Simulation summary

HSE06 run on Y2CuPd in Fm-3m, cubic (remark: doubtful: it includes the strain energy of another functional's geometry) finished: E_form = -0.64 eV/atom
PBEsol run on TaRh2Cu in Pmmm finished: E_form = -0.41 eV/atom
LDA run on Cs3Sc2AlSb3H3 in R3, rhombohedral finished: E_form = -0.48 eV/atom
r2SCAN+D3(BJ)-ATM run on Mg4S5O3 in R3 finished: E_form = -1.45 eV/atom
r²SCAN run on Ga4AlN2As3 in R3m finished: E_form = -0.25 eV/atom
LDA run on Ti3Bi2 in R-3m finished: E_form = -0.25 eV/atom
r2SCAN+rVV10 run on CuPbAsO4 in P-1 finished: E_form = -1.26 eV/atom
PET-OMat-S (machine-learned potential) run on Hf2TiMnAl3 in P6mm, hexagonal finished: E_form = -0.29 eV/atom
HSE06 run on Sr2Al3Zn in R-3m, rhombohedral (remark: doubtful: it includes the strain energy of another functional's geometry) finished: E_form = -0.23 eV/atom
r2SCAN+D3(BJ)-ATM run on YAsO3 in R3m, rhombohedral finished: E_form = -2.61 eV/atom
r²SCAN run on bismuth phosphate in Cmcm, orthorhombic finished: E_form = -2.09 eV/atom [measured: BiPO4 (monoclinic, P21/c): formation enthalpy -1173 kJ/mol]
mBEEF run on Zr2PtPdSi2 in P-6m2 (remark: doubtful: it relaxed to a cell whose proportions differ from the given one's by over 8%) finished: E_form = -0.96 eV/atom
LDA run on Mo2Co2PtNi in P4/mmm, tetragonal (remark: doubtful: it includes the strain energy of another functional's geometry) finished: E_form = 0.06 eV/atom
HSE06 run on SnPbS4 in P21/c finished: E_form = -0.24 eV/atom
rSCAN run on NbRu4Zn2Ge in P4/mmm, tetragonal finished: E_form = -0.27 eV/atom
r²SCAN run on V3MoSi2Ge2 in Pmm2, orthorhombic finished: E_form = -0.17 eV/atom
PBEsol run on Au2CuIn2Sn in R3m, rhombohedral finished: E_form = -0.11 eV/atom
r2SCAN+SOC run on Zr3Te in Pm-3m, cubic finished: E_form = -0.38 eV/atom
LDA run on Ba2Cd2Au4ZnHg in C222, orthorhombic (remark: doubtful: it includes the strain energy of another functional's geometry) finished: E_form = -0.46 eV/atom
HSE06 run on Cs2AuI in P4/mmm, tetragonal finished: E_form = -0.99 eV/atom
r²SCAN run on Sc3Tl2InS6 in C2/m, monoclinic finished: E_form = -1.59 eV/atom
r²SCAN run on Cu6AlGe in P-6m2, hexagonal finished: E_form = -0.07 eV/atom
r2SCAN+D3(BJ) run on Ca3SrTa2O9 in P63/m finished: E_form = -3.32 eV/atom
r²SCAN run on In2BNAs2 in Cm, monoclinic finished: E_form = -0.11 eV/atom